Simulation summary

Within r2SCAN+D3(BJ), orthorhombic Al$_2$P$_4$N$_3$As$_3$ (Amm2, #38) is found to have a ρ of 3.535 g cm⁻³, a mean distance to the closest neighbouring atom of 1.951 Å, a cell length a of 5.148 Å, a length of lattice vector b of 3.367 Å and a c-axis length of 24.10 Å. trigonal InMnGaCl$_6$ (P312, #149) (ferromagnetic) was studied in DFT-PBEsol, where its mean atomic volume equals 26 A^3/atom. Within DFT (r2SCAN), Nb4Ta3Mo2 (P-3m1) (at 4 GPa) is found to have a mean atomic volume of 17 A^3/atom. Within DFT-PBEsol, orthorhombic CaHfN$_2$ (Imma, #74) (C2/m ordered phase) is found to have a ΔE$_f$ of -1.6 eV atom⁻¹.